First-principles data

compound  case  method  remark  lattice parameter a [Å]  unit cell parameter b [Å]  lattice parameter c [Å]  cell volume per formula unit [Å³]  average cation–anion–cation bond angle between linked octahedra [°]  largest departure of a unit-cell angle from 90° [°]
perovskite CaTiO3 with 2 Ta for Ti and 1 Ca vacancy in 8 formula units  lowest arrangement found, stress-free, space group P1, pseudocubic axes a ≤ b ≤ c  r2SCAN+rVV10  not checked against measurements  3.820  3.820  3.847  56.12  154.1  1.1